zinc-blende GaP (F-43m), Cu-for-Ga substitution (Cu<sub>Ga</sub>), charge -2, atom: P with 1 Cu at 2.27 Å and 3 Ga at 2.32 Å, 2.3 Å from the defect by r2SCAN meta-GGA -> ground-state Bader charge of P -0.72 e, change in P Bader charge relative to the perfect crystal 0.08 e
TiN (Fm-3m), P trapped at a vacancy of N, P next to 6 Ti by r2SCAN meta-GGA -> q<sub>Bader</sub>(P) -1.44 e, V<sub>Bader</sub>(P) 16.2 Å3